formula	symmetry	case	method	remark	result
Zr₂VW₃	Cmmm	-	SevenNet-0 (machine-learned potential)	-	bulk elastic modulus 209 GPa
LaBiAl₂O₆	P4₂/mcm	-	DFT-PBE	-	ΔE relative to the I4̄2m configuration 2.524 meV per atom; hole eff. mass (directional harmonic avg.) 1.163 m_e
ordered In₀.₅Ga₀.₅S	P6̄m2	biaxially strained by +3% in the (0001) plane	PBE+D3(BJ)	-	volume 24.8 A^3/atom
CoPdNi₂Si₈	Cm	under 3 GPa	WC	-	DOS within ~0.4 eV of EF 0.209 states/eV per atom
HfPt3S8	C2/m	on the lattice of HfPt3Se8	PBE+D3(BJ)	doubtful	CBM effective mass 0.53 m_e
ZrTiS₂Se₂	P3m1	biaxially strained by -4.5% in the (0001) plane	PBE+D3(BJ)	-	energy difference ΔE with respect to the unstrained lattice 41.42 meV per atom; average in-plane stress (σxx + σyy)/2 (tensile > 0) -7.024 GPa
ordered W₀.₈Mo₀.₂N	P6̄m2	uniaxial strain ε = +2% along [0001]	DFT-PBE	-	DOS within ~0.2 eV of EF 0.572 states/eV per atom
Cd₂PI	-	ultrathin sheet	hybrid DFT (HSE06)	-	computed direct gap Eg,dir 1.344 eV
rock-salt CdS	Fm-3m	+4.5% biaxial strain in the (001) plane	WC	-	lowest optical phonon frequency at Γ (imaginary shown as negative) -29.69 1/cm
BaSrHfTiO6	Pmm2	-4.5% biaxial strain in the (001) plane	DFT (LDA)	without LO-TO splitting	ω_max(Γ) 930 1/cm
Ge₂WCrTe₆	-	ultrathin sheet, in-plane εxx = εyy = +4.8%	PW91	doubtful	WF 4.69 eV
ordered AlP₀.₇₅As₀.₂₅	Cm	biaxially strained by +1.2% in the (001) plane	MACE-MPA-0 (machine-learned potential)	-	energy difference ΔE with respect to the unstrained lattice 2.697 meV per atom; average in-plane stress (σxx + σyy)/2 (tensile > 0) 1.681 GPa